Computed values

HSE predicts that Ni on Si's site near the interface of pseudomorphic Si0.75Ge0.25 on Si(001) (1.9 Å into Si from interface 1, 4-fold Si-coordinated site) (remark: one site in one model) has an ε_vert(0→-1) − E_VBM(Si0.75Ge0.25) of 0.53 eV, a Franck-Condon shift in the final state of the 0 → -1 charge transition of 0.14 eV, an ε_vert(-1→0) − E_VBM(Si0.75Ge0.25) of 0.21 eV, a Franck-Condon shift in the final state of the -1 → 0 charge transition of 0.17 eV and a mass-weighted displacement ΔQ between charge states 0 and -1 of 3.6 amu^½ Å.